[rev-vdW-DF2] AlI3 adsorbed on an aluminum-terminated Al3Ta(110) slab precovered with 15.1 fluorine atoms per nm², supercell area of 1.4 nm² (remark: this method missed its lab check on clean surfaces; the surface itself rearranges; the layer rearranges into a lower form than its reference; it may split as it lands; the layer has a lower arrangement that the search missed; the search may have missed a lower arrangement of the layer; may include a further rebuilding of the surface; it binds differently on the clean surface): shift in adsorption energy vs. the clean surface (positive if weaker) = 2.13 eV
[r²SCAN+rVV10//rev-vdW-DF2] CH2OH adsorbed on Ru(10-15) precovered with 1.2 dmpd per nm², 1.69 nm² cell, dmpd: 2,4-dimethylpentadienyl (remark: the same calculation in rev-vdW-DF2 missed its lab check on clean surfaces; the clean surface's cell may differ in width): shift in adsorption energy vs. the clean surface (positive if weaker) = 0.24 eV
[r²SCAN+rVV10//rev-vdW-DF2] adsorbed Si3H8 on NiSi(111) (mixed Ni/Si termination, Cl precoverage 6.9 nm⁻²), supercell area of 1.16 nm² (remark: the same calculation in rev-vdW-DF2 missed its lab check on clean surfaces; an adsorbed state may be short-lived; it binds differently on the clean surface): shift in adsorption energy vs. the clean surface (positive if weaker) = 0.01 eV
[rev-vdW-DF2] N2 adsorbed on Mo(110) precovered with 2.3 (EtCp) per nm², 1.75 nm² cell (remark: this method missed its lab check on clean surfaces; the clean surface's cell may differ in width): shift in adsorption energy vs. the clean surface (positive if weaker) = 0.24 eV
[rev-vdW-DF2] AlI3 adsorbed on Al/Ni-terminated NiAl(110) precovered with 3.0 Me-amd per nm², 1.64 nm² cell, Me-amd: N,N'-dimethylacetamidinate (remark: this method missed its lab check on clean surfaces; a pose with a barely broken bond is lower; an adsorbed state may be short-lived; it may split as it lands; the clean surface's cell may differ in width; it binds differently on the clean surface): shift in adsorption energy vs. the clean surface (positive if weaker) = 1.51 eV
[rev-vdW-DF2] SiHCl3/Mo3Si(110) (Si-terminated, Si precoverage 8.9 nm⁻²), supercell area of 1.35 nm² (remark: this method missed its lab check on clean surfaces; it binds differently on the clean surface): shift in adsorption energy vs. the clean surface (positive if weaker) = 0.01 eV
[RPBE//rev-vdW-DF2] SiH3Cl adsorbed on a silicon-terminated CoSi2(111) slab precovered with 5.4 cobalt atoms per nm², supercell area of 1.12 nm² (remark: the same calculation in rev-vdW-DF2 missed its lab check on clean surfaces; an adsorbed state may be short-lived; it may split as it lands; it binds differently on the clean surface): shift in adsorption energy vs. the clean surface (positive if weaker) = -1.56 eV
[RPBE//rev-vdW-DF2] Ir(CH2CHCH2)(CO)3 adsorbed on Ir(211) precovered with 2.2 CH2CHCH2 per nm², 1.82 nm² cell (remark: the same calculation in rev-vdW-DF2 missed its lab check on clean surfaces; it may split as it lands; an adsorbed state may be short-lived): shift in adsorption energy vs. the clean surface (positive if weaker) = 1.00 eV